MACE-MPA-0 (machine-learned potential) run on Y₈Si₃PTe₄ [R3̄m], Gd_Y (next to 3 Si and 3 Te), substitution level 1/16 finished: ΔE_sub = 0.00 eV
r2SCAN run on ScNiZn₄ [Pmma], La_Sc, substitution level 1/4 finished: ΔE_sub = 0.24 eV
optB88-vdW run on Y6Co2Zn [Immm], Hf substituting for Y (13-fold site), 1 in 24 (remark: doubtful: it includes the strain energy of another functional's geometry) finished: ΔE_sub = 0.31 eV
r2SCAN+SOC run on Ba₂PtZn₃Ga₄ [P4̄m2], Ag_Pt, substitution level 1/4 (remark: doubtful: it includes the strain energy of another functional's geometry) finished: ΔE_sub = 1.16 eV
MACE-MPA-0 (machine-learned potential) run on Cs₂AgBiCl₆ double perovskite [Fm3̄m], K_Ag, substitution level 1/4 (remark: doubtful) finished: ΔE_sub = -2.85 eV
SevenNet-l3i5 (machine-learned potential) run on SnGe3O8 [C2], In substituting for Ge (site 2 of 2), 1 in 6 finished: ΔE_sub = 2.81 eV
PBEsol run on LaPt₄Pd [P6̄m2], In_Pd, substitution level 1/6 finished: ΔE_sub = -0.01 eV
r2SCAN run on Al6C3N2 [R-3m], In substituting for Al (next to 1 C and 3 N), 1 in 18 finished: ΔE_sub = 2.30 eV
r2SCAN run on SrNi₂Ga₉ [P6/mmm], Pb_Ga (2-fold site), substitution level 1/18 (remark: doubtful: the cell's symmetry or starting geometry may have kept it from a lower structure) finished: ΔE_sub = 1.66 eV
MACE-MPA-0 (machine-learned potential) run on NbTe₄ [C2/c], Ba_Nb, substitution level 1/6 finished: ΔE_sub = -0.06 eV
MACE-MPA-0 (machine-learned potential) run on CaYRhPd [F4̄3m], Li_Pd, substitution level 1/8 finished: ΔE_sub = 1.34 eV
optB88-vdW run on Zr₆ZnN [P1̄], Bi_Zr (13-fold site), substitution level 1/18 (remark: doubtful: it includes the strain energy of another functional's geometry) finished: ΔE_sub = 0.39 eV
HSE06 run on IrBiS [Pca2₁], Sn_Bi, substitution level 1/8 (remark: doubtful: it includes the strain energy of another functional's geometry) finished: ΔE_sub = 0.24 eV
PBEsol+D3 run on GaAl3P2Sb2 [Amm2], Pb substituting for Ga, 1 in 4 (remark: doubtful: it includes the strain energy of another functional's geometry) finished: ΔE_sub = 1.29 eV
r2SCAN+rVV10 run on Ca4Pd2N [I4/mmm], F substituting for N, 1 in 5 finished: ΔE_sub = -4.27 eV
r2SCAN run on cubic Sc₂O₃, Ca_Sc (site 1 of 2), substitution level 1/16 finished: ΔE_sub = 4.49 eV